Computed values

With DFT (PBEsol), we obtain for PbSrZr2O6 (Fm-3m) a density of 6.729 g/cm³, a mean distance to the nearest neighbour of 2.239 Å, a lattice constant a of 8.271 Å and a mean distance from the Zr site to its 6 nearest neighbours of 2.068 Å.
With PBE+D3(BJ), we obtain for InTe (R3m) a density of 5.723 g/cm³, a mean distance to the nearest neighbour of 2.825 Å, a lattice constant a of 4.324 Å, a lattice constant c of 26.07 Å and a shortest distance from In to another atom of 2.789 Å. Experimentally, InTe (I4/mcm) has a density of 6.29 g/cm³ (298 K).
Calculations on ordered In0.375Sc0.625N (P3m1) with r2SCAN meta-GGA yield a density of 5.056 g/cm³, a mean distance to the nearest neighbour of 2.158 Å, a lattice constant a of 3.737 Å, a lattice constant c of 18.50 Å and a mean distance from the Sc site to its 4 nearest neighbours of 2.180 Å.
With DFT (PBEsol), we obtain for ZnHgSTe (R3m) a density of 6.647 g/cm³, a mean distance to the nearest neighbour of 2.450 Å, a lattice constant a of 4.235 Å, a lattice constant c of 20.54 Å and a mean distance from the Zn site to its 4 nearest neighbours of 2.533 Å.